Calculations on Co6Zn3Si2Ge [Cmmm] with GGA-PBEsol yield a density of states within about 0.4 eV of the Fermi energy of 0.549 states/eV per atom.
With HSE06 hybrid DFT, we obtain for Pt6SnPb5 [R32] (-2.25% biaxial strain in the (0001) plane) a density of states within about 0.4 eV of the Fermi energy of 0.363 states/eV per atom, a strain-induced change in total energy of 15.48 meV/atom and a mean in-plane stress (negative in compression) of -5.272 GPa.
With r2SCAN meta-GGA, we obtain for orthorhombic Ag₃Zn₃Pd₂La₄ [Fmm2, orthorhombic] a density of states within about 0.4 eV of the Fermi energy of 0.680 states/eV per atom.
With vdW-DF2, we obtain for YRh2Al2 [Fmmm] a density of states within about 0.4 eV of the Fermi energy of 0.537 states/eV per atom.
With r2SCAN meta-GGA, we obtain for ZrAl2 [P6/mmm] a density of states within about 0.4 eV of the Fermi energy of 0.411 states/eV per atom and a Γ-point frequency of the computational cell's topmost phonon branch of 417.6 cm-1.
With SG4, we obtain for monoclinic Sc₂SiSe [C2/m, monoclinic] a density of states within about 0.4 eV of the Fermi energy of 0.314 states/eV per atom.
Calculations on tetragonal Pd₄Ru₂Sc₃Zr₃ [I4/mmm, tetragonal] with WC yield a density of states within about 0.4 eV of the Fermi energy of 0.682 states/eV per atom.
Calculations on orthorhombic GaCuLa [Imm2, orthorhombic] (using the LaPdGa cell parameters) with HSE06 hybrid DFT yield a density of states within about 0.4 eV of the Fermi energy of 0.441 states/eV per atom.
Calculations on Ti4Ta4SeS3 [I4mm] with DFT-LDA yield a density of states within about 0.4 eV of the Fermi energy of 0.587 states/eV per atom.
Calculations on TaAu2 [P21/m] with HSE06 hybrid DFT yield a density of states within about 0.4 eV of the Fermi energy of 0.412 states/eV per atom.
With r2SCAN+rVV10, we obtain for Rh2Co4AlGa5 [I4/mmm] a density of states within about 0.4 eV of the Fermi energy of 0.353 states/eV per atom, a spin polarization around the Fermi energy of 24.08 % and a maximum atom-resolved spin moment of 0.668 μB.
Calculations on AlB2-type manganese diboride [P6/mmm, hexagonal] ([0001]–[112̄0] shear strain: +3.38%) with r2SCAN meta-GGA yield a density of states within about 0.4 eV of the Fermi energy of 0.145 states/eV per atom, a Γ-point frequency of the computational cell's topmost phonon branch of 905.4 cm-1, a strain-induced change in total energy of 3.575 meV/atom and a σ_shear of 4.278 GPa.
With r2SCAN meta-GGA, we obtain for monoclinic Hg₂ZnAgMg₂ [C2/m, monoclinic] a density of states within about 0.4 eV of the Fermi energy of 0.267 states/eV per atom and a Γ-point frequency of the computational cell's topmost phonon branch of 228.8 cm-1.
With vdW-DF-cx, we obtain for orthorhombic Ta₃P₅ [Cmcm, orthorhombic] (ε_biax = -1.5% in the (010) plane) a density of states within about 0.4 eV of the Fermi energy of 0.552 states/eV per atom.
Calculations on cubic AgY [Pm3̄m, cubic] with revTPSS yield a density of states within about 0.4 eV of the Fermi energy of 0.848 states/eV per atom.
With SG4, we obtain for triclinic AlPdTe₄ [P1̄, triclinic] a density of states within about 0.4 eV of the Fermi energy of 0.455 states/eV per atom.